According to PET-OMAD-S (machine-learned potential), Pd$_2$SrP$_4$ (space group I4/mmm) has a K$_0$ of 103 GPa.